DFT results

Within transition-state theory on ωB97M-V//r2SCAN+rVV10, the reaction O-H* + MoCp2H2 → O-MoH2(C5H5)* + CpH (MoCp2H2 = bis(cyclopentadienyl)dihydridomolybdenum) on methylated a-SiO2 slab modeling SiOCH, bearing 2.8 Si-CH3 groups and 1.4 OH groups per nm² (1.45 nm² slab cell, gas phase at 10 Pa) (remark: r2SCAN+rVV10 missed its lab check on sticking probabilities; one patch of a glass that a learned potential made; the slab may have a lower form) is found to have a log10 of the site-normalised net rate (s⁻¹) at 150 °C, parallel reactions not considered of -15.8, a log10 of the site-normalised net rate (s⁻¹) at 250 °C, parallel reactions not considered of -13.1, a log10 of the site-normalised net rate (s⁻¹) at 350 °C, parallel reactions not considered of -11.3 and a log10 of the site-normalised net rate (s⁻¹) at 450 °C, parallel reactions not considered of -9.9.

The band of the antisymmetric deformation of CH3 bonded to Si (6 modes per cell) at the reacting site after the step O-H* + SiMe3(NMe2) → O-SiMe3* + HNMe2 on (001) facet of monoclinic HfO2 hydroxylated to 7.6 bridging OH sites per nm² (simulation cell of 1.1 nm²) was studied in rev-vdW-DF2 (remark: not checked against measurements; the product may have lower forms), where its surface-normal component of the infrared intensity per cell equals 7.0 km/mol.

Within r2SCAN on HSE06 geometries, the complex formed by a missing O atom and a missing Zn atom in ZnO (zinc oxide) (charge +2, spin 1, about Cs symmetry, nucleus: Zn with 4 O at 1.94 to 2.01 Å, 2.01 Å from the atom with the most spin, mean of 2 alike, the lower in isotropic coupling's size of 2 such) is found to have a ⁶⁷Zn quadrupolar coupling constant CQ of 13.2 MHz and a Voronoi spin population of the atom of 0.013 electrons.

Sn substituting for Si in β-Si3N4 [P63/m] (direction-averaged value for charge-neutral defects) was studied in PBEsol (partly with r2SCAN force constants) + T-matrix and Boltzmann transport (remark: the same calculation in r2SCAN missed its lab check; may not be converged in the phonon mesh; this method makes the pure crystal's conductivity far too high), where its kL (300 K, defect conc. 1e17 cm⁻³) equals 162 W/mK, its kL (300 K, defect conc. 1e18 cm⁻³) equals 156 W/mK, its lattice heat conductivity for 1 × 10¹⁹ defects per cubic centimeter at 300 K equals 122 W/mK and its κL at 300 K with 1 × 10²⁰ defects/cm³ equals 58.0 W/mK.

The reaction O-H* + MoCl5 → O-MoCl4* + HCl at a full inhibitor layer of butyltrihydroxysilane (bound by Si(nBu)(OH)3 + OH* → SiC4H11O3* + H2O; 3.6 per nm²), less one molecule per cell, on a-Al2O3 slab with 7.2 surface OH per nm² (1.11 nm² slab cell, gas phase at 10 Pa) was studied in transition-state theory on r2SCAN+rVV10 (remark: not checked against measurements; an unconfirmed saddle; one patch of a glass that a learned potential made; the reference layer relaxed to a lower form; the slab has a lower form; with estimated vibrations), where its activation energy for reaction out of the adsorbed state from the Arrhenius equation at 400 °C equals 0.29 eV, its log10 of the frequency factor for reaction of the adsorbed molecule in s⁻¹ at 400 °C equals 13.2, its log10 of the first-order rate constant for reaction of the adsorbed species, in s⁻¹, at 400 °C equals 11.0 and its base-10 logarithm of the reactive sticking coefficient, 400 °C equals 0.0.

gaseous [InCl2(NMe2)]2 was studied in PBE0-D3(BJ), where its R(In-Cl), central atom-ligand equals 2.328 Å, its R(In-N), central atom-ligand equals 2.196 Å, its central In atomic charge from intrinsic atomic orbitals equals 0.98 e, its QTAIM atomic charge q(In) at the central atom equals 1.65 e and its spacing between the two central atoms equals 3.184 Å.

Within r2SCAN, Mo substituting for Al at the unstable stacking fault for [001] slip on the (110) plane of intermetallic RuAl [Pm-3m] (remark: this method probably overstates the magnetism) is found to have a magnetic moment of Mo at the site nearest the fault plane of 0.04 μB and a μ(Mo) far from the fault of 0.00 μB.

Within a collision-limit estimate on CCSD(T)//PBE0-D3(BJ), the gas-phase reaction MoF5(OEt) → MoF5 + OEt (remark: not checked against measurements) is found to have a log₁₀ of the upper-bound high-pressure-limit rate coefficient in s⁻¹ at 200 °C of -10.2, a log₁₀ of the upper-bound high-pressure-limit rate coefficient in s⁻¹ at 300 °C of -4.9 and a log₁₀ of the upper-bound high-pressure-limit rate coefficient in s⁻¹ at 400 °C of -1.2.

Within ωB97M-V//ωB97X-D3(BJ), the gas-phase dissociative ionization e⁻ + Ta(NtBu) → Ta⁺ + NtBu + 2 e⁻ (remark: not checked against measurements; an atom's spin-orbit lowering may be too small) is found to have a thermochemical threshold Eth(0 K) of 13.22 eV.

Within detailed balance with unit sticking on optB88-vdW//rev-vdW-DF2, CO2 adsorbed on the Ru (10-11) facet (remark: the same calculation in rev-vdW-DF2 missed its lab check on binding energies) is found to have a base-10 logarithm of the desorption rate constant in s⁻¹ at 200 °C of 8.1, a base-10 logarithm of the desorption rate constant in s⁻¹ at 300 °C of 9.6 and a base-10 logarithm of the desorption rate constant in s⁻¹ at 400 °C of 10.5.

Within B2GP-PLYP-D3(BJ)//ωB97X-D3(BJ), the gas-phase DEA pathway from AlH2(SH) to the fragment anion SH⁻ and its neutral counterpart AlH2 (remark: not checked against measurements) is found to have a thermochemical threshold Eth(0 K) of 1.89 eV.

One NH3 molecule in amorphous SiO2 with one OH group to six Si (modelled as Si36O75H6) (at one cell's bottleneck, in a ring of 10 Si and 10 O atoms, centred 2.21 Å from the nearest atom of the undisturbed glass, closest contact H to O 2.02 Å, at the transition state) was studied in r2SCAN+rVV10 (remark: the glass is a bond-switching model; a lower path may be missing), where its highest harmonic vibrational wavenumber of the guest in the rigid glass equals 3600 cm-1, its 2nd highest guest harmonic frequency in the frozen-host approximation equals 3570 cm-1, its 3rd highest harmonic eigenfrequency of the guest with the glass immobilised equals 3480 cm-1, its 4th highest harmonic frequency of the guest (host atoms fixed) equals 1690 cm-1, its 5th highest harmonic frequency of the guest (host atoms fixed) equals 1650 cm-1 and its 6th highest harmonic frequency of the guest (host atoms fixed) equals 1170 cm-1.

Within ωB97M-V//PBE0-D3(BJ), the gas-phase reaction La(OiPr)3 → LaH(OiPr)2 + Me2CO (remark: not checked against measurements) is found to have a heat of reaction at 298 K (ΔH, negative if exothermic) of 228.5 kJ/mol, a reaction free energy at 298 K and 1 bar of 176 kJ/mol, a reaction free energy at 500 K and 1 bar of 137 kJ/mol and a reaction free energy at 700 K and 1 bar of 99 kJ/mol.

an isolated pair of neutral Te and Os atoms (lowest electronic state found, relative to the separate atoms) was studied in scalar-relativistic LDA (remark: not checked against measurements), where its energy relative to the separated atoms at R = 0.9 Å equals 485.6 eV, its energy relative to the separated atoms at R = 1 Å equals 306.9 eV and its energy relative to the separated atoms at R = 1.1 Å equals 196.2 eV.

a pair of neutral Y and Os atoms in vacuum (energies in the center-of-mass system, collision at zero impact parameter, lowest state found) was studied in scalar-relativistic ωB97M-V (remark: not checked against measurements; lacks spin-orbit coupling, which matters here), where its closest-approach distance at 1 eV equals 1.753 Å, its closest-approach distance at 3 eV equals 1.688 Å, its closest-approach distance at 10 eV equals 1.557 Å, its closest-approach distance at 30 eV equals 1.389 Å and its closest-approach distance at 100 eV equals 1.162 Å.

Within scalar-relativistic r2SCAN, an isolated pair of neutral Mn and Ag atoms (lowest electronic state found, spin-unrestricted) is found to have a Nα − Nβ at R = 0.25 Å of 2, a Nα − Nβ at R = 0.3 Å of 2, a Nα − Nβ at R = 0.35 Å of 2, a Nα − Nβ at R = 0.4 Å of 2, a Nα − Nβ at R = 0.45 Å of 2 and a Nα − Nβ at R = 0.5 Å of 2.